Compound, Symmetry, Case, measured, Functional, Remark, Result
Na2PdF4, P21/c, -, -, r2SCAN with spin–orbit coupling, -, "undoped conductivity over relaxation time (best conducting, 900 K) 0.0019 ×10¹⁸ per Ω m s; undoped conductivity over relaxation time (second, 900 K) 0.00018 ×10¹⁸ per Ω m s; undoped conductivity over relaxation time (third, 900 K) 3.5e-05 ×10¹⁸ per Ω m s"
Gd₂NiO₄, I4/mmm, -, -, r2SCAN+U, -, nearest neighbours (Ni–O) 1.90 Å; nearest neighbours (Gd–O) 2.19 Å
Zn₃MnSe₄, I4̄2m, -, -, r2SCAN and PBEsol+U, -, static permittivity 10.0
In₈As₇P, F4̄3m, CB electrons, -, r2SCAN with spin–orbit coupling, "The undoped crystal's own electrons and holes change the coefficient by 10 μV/K or more up to 10¹⁸ per cm³ at 600 K and up to 10¹⁸ at 900 K, and the second set's often at heavier doping and lower temperature too. Those values hang on the gap, and on giving electrons and holes the same relaxation time. r2SCAN usually makes a gap too narrow. HSE06 gives these bands a gap of 0.47 eV", Seebeck coefficient at 300 K (doping 1e+18 per cm³) -78 μV/K; Seebeck coefficient at 300 K (doping 1e+19 per cm³) -33 μV/K
CuTaO3, C2/m, at 600 K, -, r2SCAN meta-GGA, -, lattice thermal conductivity within one 100 nm grain (a) 1.5 W/(m K); lattice thermal conductivity within one 100 nm grain (b) 1.2 W/(m K); lattice thermal conductivity within one 100 nm grain (c) 1.4 W/(m K)
CdZn₂Te₃, Cc, 300 K, -, r2SCAN+rVV10, -, cubic forces at classical thermal displacements percent of harmonic 22; four phonon percent of heat carrying phonons scattering 18; tunnelling percent of conductivity 2
omega-WB₂, -, "B 1s core level, reference: ZrB2, in space group 191", -, r2SCAN meta-GGA, -, binding energy from the Fermi level 188.53 eV; binding energy shift 0.63 eV; initial state part of the shift 0.64 eV; screening part of the shift -0.01 eV
SnB2O3F2, P31m, at 300 K, -, r2SCAN+rVV10, -, median free path (heat carriers) 55 nm; median speed (heat carriers) 3.0 km/s; median lifetime (heat carriers) 15 ps
BaRh₂B₂, I4/mmm, -, -, r2SCAN meta-GGA, -, highest phonon frequency 642 cm-1; mean phonon frequency 287 cm-1; Debye temperature of the mean phonon frequency 550 K; widest phonon gap 107 cm-1; zero point energy 53.3 meV/atom; isochoric specific heat at 298 K 0.281 J/(g K)
alpha-PbF₂, Pnma, -, "refractive index 1.847 (9-coordinated Pb, at 589 nm, mean over crystal directions if anisotropic); PbF2 (phase not stated): electronic permittivity 3.08", HSE06 hybrid DFT, -, electronic permittivity 3.28; refractive index 1.81; birefringence 0.031; reflectance below the gap 0.083; electronic polarisability 4.94 Å³ per formula unit
NiPS₃, C2/m, -, -, r2SCAN+rVV10, -, nearest neighbours (P–S) 2.04 Å; nearest neighbours (Ni–S) 2.44 Å
SbSe, Imm2, -, -, HSE06 with spin–orbit coupling, -, "undoped Seebeck coefficient (a, 300 K) 88 μV/K; undoped Seebeck coefficient (a, 600 K) 2 μV/K; undoped Seebeck coefficient (a, 900 K) -34 μV/K; undoped Seebeck coefficient (b, 300 K) -67 μV/K; undoped Seebeck coefficient (b, 600 K) -5 μV/K; undoped Seebeck coefficient (b, 900 K) 97 μV/K"